Computed values

In5Ga3P4Sb4 [Pm] was studied in MACE-MPA-0 (machine-learned potential), where its VRH shear modulus G equals 23.18 GPa, its Young's modulus (Voigt–Reuss–Hill average) equals 60.75 GPa, its highest phonon frequency at q = 0 for the cell used in the calculation equals 327.1 cm-1, its enthalpy of mixing ΔH_mix from the R3m end members In2PSb and Ga2PSb equals 2.294 meV per atom, its VRH Poisson's ratio equals 0.311 and its theoretical Vickers hardness (Hv, empirical model) equals 3.500 GPa. Within DFT-PBEsol, LaScBr4Cl2 [Pm, #6] is found to have a VRH shear modulus G of 8.60 GPa, a Young's modulus (Voigt–Reuss–Hill average) of 21.17 GPa, a highest phonon frequency at q = 0 for the cell used in the calculation of 251.8 cm-1, a VRH Poisson's ratio of 0.231, a longitudinal sound velocity vl (polycrystalline) of 2.449 km/s and a transverse sound velocity vt of the polycrystalline aggregate of 1.448 km/s. Within DFT-r2SCAN, MoO3 [P4/nmm] is found to have a VRH shear modulus G of 72.93 GPa, a Young's modulus (Voigt–Reuss–Hill average) of 178.0 GPa, a single-crystal elastic constant C11 of 296.5 GPa, a single-crystal elastic constant C12 of 147.4 GPa, a single-crystal elastic constant C13 of 58.17 GPa and a single-crystal elastic constant C33 of 81.63 GPa. Within PET-OMAD-S+D3(BJ) (machine-learned potential), BiSb3Se2Te2S2 [Cm, #8] is found to have a VRH shear modulus G of 20.36 GPa, a Young's modulus (Voigt–Reuss–Hill average) of 52.55 GPa, a highest phonon frequency at q = 0 for the cell used in the calculation of 227.2 cm-1, an enthalpy of mixing ΔH_mix from the Cm end members BiSb3Se2Te4 and BiSb3Se2S4 of 36.75 meV per atom and a VRH Poisson's ratio of 0.290.